DFT results

crystal & symmetry & theory & mean free-carrier plasma frequency ω$_{pl}$ [eV] \\
\hline
CaPdSn & Pnma, orthorhombic & r2SCAN, from the Fermi surface & 3.86 \\
WReTe2 & P-4m2 & r2SCAN+rVV10, from the Fermi surface & 3.03 \\
LaLuBiO$_2$ & P4/mmm, tetragonal & r2SCAN+rVV10, from the Fermi surface & 4.58 \\
NaIr$_3$O$_9$ & P-3m1, trigonal & r2SCAN, from the Fermi surface & 2.40 \\
Pr$_2$Rh$_3$Ir$_3$B$_4$ & P6/mmm, hexagonal & r2SCAN+rVV10, from the Fermi surface & 4.39 \\
Fe$_3$Pd & Fm-3m, cubic & PBE, from the Fermi surface & 5.31 \\
molybdenum diphosphide & C2/m, monoclinic & r2SCAN+rVV10, from the Fermi surface & 2.64 \\
Bi3S4 & P21/m & r2SCAN, from the Fermi surface & 3.74 \\
La3CuGe2 & Pnma & r2SCAN, from the Fermi surface & 1.41 \\
BaBi$_3$ & Pm-3m, cubic & r2SCAN+rVV10, from the Fermi surface & 6.40 \\
allabogdanite (diiron phosphide) & Pnma, orthorhombic & r2SCAN, from the Fermi surface & 1.55 \\
AlHf$_4$N$_3$ & P6$_3$/mmc, hexagonal & r2SCAN, from the Fermi surface & 3.03 \\